- amorphous Ga-Zn oxide (Ga:Zn = 5:1), O atom (bonded to 3 Ga; 2.99 Å from the defect) at an O vacancy (charge 0; the missing O was bonded to 3 Ga; nearest metals Ga at 1.5 Å, Ga at 1.5 Å, Ga at 2.0 Å, Ga at 3.2 Å and Zn at 3.3 Å): HSE06 on r²SCAN geometries (remark: such values missed their lab check; a learned potential made the glass) ¹⁷O quadrupole coupling C_Q (eQV_zz/h) 4.69 MHz
- amorphous In-Ga-Zn oxide (In:Ga:Zn = 1:2:1), O atom (bonded to 1 In, 1 Ga and 1 Zn at 1.85 to 2.21 Å), defect-free, quenched sample 7: r²SCAN with semicore states (remark: such values missed their lab check; a learned potential made the glass) ¹⁷O quadrupole coupling C_Q (eQV_zz/h) 5.18 MHz
- amorphous Ga-Zn mixed oxide with a molar Ga-to-Zn ratio of 1:5, O atom (bonded to 4 Zn; 2.98 Å from the defect) at an O vacancy holding one H (charge +1; as H on metal; the missing O was bonded to 4 Zn; nearest metals Zn at 1.8 Å, Zn at 1.9 Å, Zn at 2.6 Å, Zn at 2.7 Å and Zn at 3.1 Å): r2SCAN (remark: such values missed their lab check; a learned potential made the glass) ¹⁷O quadrupole coupling C_Q (eQV_zz/h) -1.71 MHz, quadrupolar asymmetry parameter ηQ 0.03
- amorphous InGaZnO_x (In/Ga/Zn molar ratio 4/1/1), O atom (of a hydroxyl; neighbours In at 2.04 Å (which has 6 O), In at 2.10 Å (6 O); H at 1.025 Å; 1.02 Å from the defect) at interstitial H (charge -1; as a hydroxyl; nearest metals Zn at 2.5 Å, In at 2.5 Å, In at 2.7 Å, In at 2.8 Å and In at 3.0 Å): r2SCAN (remark: such values missed their lab check; a learned potential made the glass; metals trap two of the electrons, and in HSE06 such forms are almost never as stable as charge +1; includes a lasting rearrangement of the glass) ¹⁷O quadrupole coupling C_Q (eQV_zz/h) 3.30 MHz, quadrupolar asymmetry parameter ηQ 0.63
- amorphous InGaZnO_x (In/Ga/Zn molar ratio 1/3/6), O atom (bonded to 1 In, 1 Ga and 2 Zn; 3.05 Å from the defect) at an O vacancy holding two H (charge +2; as one H on metal and a hydroxyl; the missing O was bonded to 3 In and 1 Zn; nearest metals In at 2.2 Å, In at 2.4 Å, Zn at 2.5 Å, In at 3.1 Å and In at 3.2 Å): HSE06 on r²SCAN geometries (remark: such values missed their lab check; a learned potential made the glass) ¹⁷O quadrupole coupling C_Q (eQV_zz/h) 1.99 MHz
- amorphous In-Ga mixed oxide with a molar In-to-Ga ratio of 2:1, O atom (bonded to 4 In; 3.54 Å from the defect) at an O vacancy (charge +2; the missing O was bonded to 2 In and 1 Ga; nearest metals In at 2.2 Å, In at 2.2 Å, Ga at 2.9 Å, In at 3.1 Å and Ga at 3.2 Å): LAK on r²SCAN geometries (remark: such values missed their lab check; a learned potential made the glass) ¹⁷O quadrupole coupling C_Q (eQV_zz/h) 2.80 MHz
- amorphous In-Zn mixed oxide with a molar In-to-Zn ratio of 5:1, O atom (bonded to 3 In and 1 Zn; 3.28 Å from the defect) at interstitial H (charge -1; as a hydroxyl; nearest metals Zn at 2.3 Å, Zn at 2.6 Å, In at 2.7 Å, In at 2.7 Å and In at 3.0 Å): r2SCAN (remark: such values missed their lab check; a learned potential made the glass; it may ionize in a larger cell; metals trap two of the electrons, and in HSE06 such forms are almost never as stable as charge +1; includes a lasting rearrangement of the glass; the sign means little, as η is near 1) ¹⁷O quadrupole coupling C_Q (eQV_zz/h) 1.27 MHz, quadrupolar asymmetry parameter ηQ 0.94
- amorphous In-Ga-Zn oxide (In:Ga:Zn = 2:1:2), O atom (bonded to 3 In and 1 Zn; 3.98 Å from the defect) at interstitial H (charge -1; as a hydroxyl; nearest metals Zn at 2.6 Å, In at 2.6 Å, In at 2.9 Å, In at 2.9 Å and In at 3.0 Å): HSE06 on r²SCAN geometries (remark: such values missed their lab check; a learned potential made the glass; it may ionize in a larger cell; metals trap two of the electrons, and in HSE06 such forms are almost never as stable as charge +1) ¹⁷O quadrupole coupling C_Q (eQV_zz/h) 3.63 MHz
- amorphous In-Ga-Zn oxide (In:Ga:Zn = 1:3:2), O atom (bonded to 2 In and 2 Ga; 2.93 Å from the defect) at interstitial H (charge +1; as a hydroxyl; nearest metals Ga at 2.5 Å, Ga at 2.5 Å, Ga at 3.3 Å, Zn at 3.4 Å and Ga at 3.5 Å): LAK on r²SCAN geometries (remark: such values missed their lab check; a learned potential made the glass) ¹⁷O quadrupole coupling C_Q (eQV_zz/h) 0.77 MHz
- amorphous Ga-Zn mixed oxide with a molar Ga-to-Zn ratio of 1:2, O atom (bonded to 2 Ga and 2 Zn; 3.93 Å from the defect) at an O vacancy (charge 0; the missing O was bonded to 1 Ga and 2 Zn; nearest metals Zn at 1.3 Å, Ga at 1.6 Å, Zn at 1.7 Å, Zn at 3.4 Å and Ga at 3.5 Å): LAK on r²SCAN geometries (remark: such values missed their lab check; a learned potential made the glass) ¹⁷O quadrupole coupling C_Q (eQV_zz/h) -3.84 MHz
- In2O3 (amorphous), O atom (bonded to 4 In; 2.98 Å from the defect) at an O vacancy (charge 0; the missing O was bonded to 4 In; nearest metals In at 1.9 Å, In at 2.1 Å, In at 2.3 Å, In at 2.8 Å and In at 3.9 Å): HSE06 on r²SCAN geometries (remark: such values missed their lab check; a learned potential made the glass; the structure isn't a minimum in HSE06; it may ionize in a larger cell) ¹⁷O quadrupole coupling C_Q (eQV_zz/h) 5.25 MHz
- amorphous InGaZnO_x (In/Ga/Zn molar ratio 2/1/3), O atom (bonded to 1 In and 3 Zn; 2.91 Å from the defect) at an O vacancy holding two H (charge 0; as two H on metals; the missing O was bonded to 4 In; nearest metals In at 2.2 Å, In at 2.3 Å, In at 2.4 Å, In at 2.8 Å and Zn at 3.0 Å): HSE06 on r²SCAN geometries (remark: such values missed their lab check; a learned potential made the glass) ¹⁷O quadrupole coupling C_Q (eQV_zz/h) -2.15 MHz
- amorphous In-Ga-Zn oxide (In:Ga:Zn = 2:3:1), O atom (bonded to 2 Ga and 1 Zn at 1.81 to 1.98 Å), defect-free, quenched sample 6: LAK on r²SCAN geometries (remark: such values missed their lab check; a learned potential made the glass) ¹⁷O quadrupole coupling C_Q (eQV_zz/h) 4.30 MHz
- amorphous In-Zn mixed oxide with a molar In-to-Zn ratio of 1:1, O atom (bonded to 2 In and 2 Zn; 2.71 Å from the defect) at an O vacancy with one H 3.6 Å away (charge -1; as H on metal; the missing O was bonded to 1 In and 3 Zn; the metals nearest to the vacant site are In at 2.0 Å, Zn at 2.1 Å, In at 2.4 Å, In at 2.6 Å and Zn at 3.1 Å): r2SCAN (remark: such values missed their lab check; a learned potential made the glass; it may ionize in a larger cell; metals trap two of the electrons, and in HSE06 such forms are almost never as stable as charge +1) ¹⁷O quadrupole coupling C_Q (eQV_zz/h) 3.76 MHz, quadrupolar asymmetry parameter ηQ 0.60
- amorphous In-Ga-Zn oxide (In:Ga:Zn = 10:1:1), O atom (neighbours In at 2.12 Å (which has 5 O), In at 2.12 Å (4 O), In at 2.16 Å (5 O); 2.52 Å from the defect) at an O vacancy holding one H (charge +1; as H on metal; the missing O was bonded to 4 In; nearest metals In at 2.1 Å, In at 2.1 Å, In at 2.5 Å, In at 2.9 Å and Zn at 3.7 Å): r2SCAN (remark: such values missed their lab check; a learned potential made the glass) ¹⁷O quadrupole coupling C_Q (eQV_zz/h) 5.19 MHz, quadrupolar asymmetry parameter ηQ 0.46
- amorphous In-Ga mixed oxide with a molar In-to-Ga ratio of 1:5, O atom (bonded to 1 In and 3 Ga; to 1 In and 2 Ga without the defect; 2.46 Å from the defect) at interstitial H (charge -1; as H on metal; nearest metals Ga at 1.9 Å, In at 1.9 Å, Ga at 3.0 Å, Ga at 3.2 Å and Ga at 3.5 Å): r2SCAN (remark: such values missed their lab check; a learned potential made the glass; usually not the lowest form at this charge) ¹⁷O quadrupole coupling C_Q (eQV_zz/h) 4.56 MHz, quadrupolar asymmetry parameter ηQ 0.43
- amorphous In-Zn mixed oxide with a molar In-to-Zn ratio of 1:2, O atom (bonded to 2 In and 2 Zn; 2.95 Å from the defect) at an O vacancy with two H 4.3 Å away (charge 0; as two H on metals; the missing O was bonded to 4 In; the metals nearest to the vacant site are In at 2.2 Å, In at 2.7 Å, In at 2.7 Å, In at 2.9 Å and Zn at 3.0 Å): LAK on r²SCAN geometries (remark: such values missed their lab check; a learned potential made the glass; includes a lasting rearrangement of the glass; the sign means little, as η is near 1) ¹⁷O quadrupole coupling C_Q (eQV_zz/h) -2.34 MHz
- amorphous In-Ga mixed oxide with a molar In-to-Ga ratio of 3:1, O atom (bonded to 3 In; 2.05 Å from the defect) at interstitial H (charge +1; as a hydroxyl; nearest metals In at 2.4 Å, In at 2.6 Å, Ga at 2.8 Å, In at 2.8 Å and In at 3.0 Å): r2SCAN (remark: such values missed their lab check; a learned potential made the glass; includes a lasting rearrangement of the glass) ¹⁷O quadrupole coupling C_Q (eQV_zz/h) 5.88 MHz, quadrupolar asymmetry parameter ηQ 0.29
- amorphous In-Ga mixed oxide with a molar In-to-Ga ratio of 1:1, O atom (bonded to 3 In; 3.38 Å from the defect) at an O vacancy (charge 0; the missing O was bonded to 2 In and 1 Ga; nearest metals Ga at 1.6 Å, In at 2.0 Å, In at 2.3 Å, In at 3.6 Å and In at 3.7 Å): HSE06 on r²SCAN geometries (remark: such values missed their lab check; a learned potential made the glass) ¹⁷O quadrupole coupling C_Q (eQV_zz/h) 6.06 MHz
- a-InGaZnO4 cooled at a rate of 270 × 10¹² K/s, O atom (bonded to 2 In and 1 Ga; to 2 In, 1 Ga and 1 Zn without the defect; 3.87 Å from the defect) at interstitial H (charge +1; as a hydroxyl; nearest metals Zn at 2.6 Å, In at 2.6 Å, In at 2.7 Å, Zn at 2.9 Å and Ga at 3.2 Å): LAK on r²SCAN geometries (remark: such values missed their lab check; a learned potential made the glass; includes a lasting rearrangement of the glass) ¹⁷O quadrupole coupling C_Q (eQV_zz/h) 3.89 MHz
- amorphous In-Ga-Zn oxide (In:Ga:Zn = 5:1:6), O atom (bonded to 2 In and 1 Zn; to 2 In and 2 Zn without the defect; 2.73 Å from the defect) at an O vacancy with one H 2.5 Å away (charge -1; as H on metal; the missing O was bonded to 2 In and 2 Zn; the metals nearest to the vacant site are In at 1.6 Å, In at 1.9 Å, In at 2.5 Å, Zn at 2.5 Å and Zn at 2.8 Å): r2SCAN (remark: such values missed their lab check; a learned potential made the glass; it may ionize in a larger cell; metals trap two of the electrons, and in HSE06 such forms are almost never as stable as charge +1; includes a lasting rearrangement of the glass) ¹⁷O quadrupole coupling C_Q (eQV_zz/h) 2.52 MHz, quadrupolar asymmetry parameter ηQ 0.40
- amorphous InGaZnO_x (In/Ga/Zn molar ratio 3/1/2), O atom (bonded to 4 In; 3.72 Å from the defect) at an O vacancy (charge +2; the missing O was bonded to 1 In, 1 Ga and 1 Zn; nearest metals Zn at 1.8 Å, Ga at 2.0 Å, In at 2.6 Å, In at 3.3 Å and In at 3.4 Å): r2SCAN (remark: such values missed their lab check; a learned potential made the glass; the structure isn't a minimum in HSE06) ¹⁷O quadrupole coupling C_Q (eQV_zz/h) 5.08 MHz, quadrupolar asymmetry parameter ηQ 0.07
- Ga2O3 (amorphous), O atom (bonded to 3 Ga at 1.83 to 2.00 Å) (the higher in coupling of 2 such), quenched, defect-free, sample ID 7: LAK on r²SCAN geometries (remark: such values missed their lab check; a learned potential made the glass) ¹⁷O quadrupole coupling C_Q (eQV_zz/h) 4.64 MHz
- amorphous InGaZnO_x (In/Ga/Zn molar ratio 2/1/1), O atom (bonded to 2 In and 1 Ga; 2.23 Å from the defect) at an O vacancy (charge +2; the missing O was bonded to 3 In and 1 Ga; nearest metals In at 2.2 Å, In at 2.3 Å, Ga at 2.4 Å, In at 2.5 Å and In at 3.3 Å): r2SCAN (remark: such values missed their lab check; a learned potential made the glass) ¹⁷O quadrupole coupling C_Q (eQV_zz/h) 5.63 MHz, quadrupolar asymmetry parameter ηQ 0.23